Simulation summary

Cu$_{15}$AgAl$_{4}$ [P4/mmm], (115) slab; r2SCAN; workfunction: 4.8 eV
GaCrO3 [R32]; r2SCAN; magnetic moment: 0.0 μB/atom
Heusler MgNi$_{2}$In [Fm$\bar{3}$m], (221) slab, no spin; r2SCAN; workfunction: 4.0 eV
Cs3Te2S [C2/m]; r2SCAN+rVV10; volume: 47 Å³ per atom
Cd$_{5}$ZnO$_{6}$ [C2/m]; r2SCAN; G: 55 GPa; elastic modulus: 146 GPa
MgFe$_{2}$PdO$_{6}$ [R3]; r2SCAN; bulk modulus: 200 GPa
CuV12B36 [P2/m], treated as non-magnetic; r2SCAN; formation energy per atom: -0.5 eV atom⁻¹
Sc$_{17}$GaMo$_{3}$O$_{36}$ [P1]; r2SCANh; computed band gap including spin-orbit coupling: 3.61 eV; crystallographic density D$_{x}$: 4.42 g/cm3; decomposition energy (negative if stable): 19 meV per atom